DFT results

According to r2SCAN+rVV10, monoclinic HfO₂ (P21/c) alloyed with Ca and W at 3.12% and 3.12% of the metal sites, respectively (stress-free, one quasi-random Hf30CaWO64 cell) has a mean qB(Ca) of 1.57 e, a mean qB(Hf) of 2.72 e, a mean qB(W) of 3.14 e and a mean qB(O) of -1.35 e.